First-principles data

Q: What does optB88-vdW//rev-vdW-DF2 give for the reaction AlH3(N(CH3)3)* → AlH2(N(CH3)3)* + H* on Al-terminated Al3Ta(110) precovered with 7.2 Cl per nm² (slab cell with a surface area of 1.4 nm²) (remark: the same calculation in rev-vdW-DF2 missed its lab check on clean surfaces' barriers; the surface itself rearranges; an adsorbed state may be short-lived; the layer has a lower arrangement that the search missed; may include a further rebuilding of the surface)?
A: The forward barrier E_a,fwd, referenced to the adsorbed reactant is 0.08 eV.

Q: What does HSE06 (relaxed in HSE06) give for Cl occupying the oxygen site in amorphous 1:3:2 In-Ga-Zn oxide (parent site O, CN = 3: Ga (1.85 Å), In (2.09 Å), In (2.09 Å)) (remark: a learned potential made the glass; not checked against measurements; one site in one model)?
A: The Fermi level, counted upwards from the conduction band minimum, at which the ion takes two electrons and parts into a neutral O vacancy and a distant ion (charge +1) is 0.25 eV.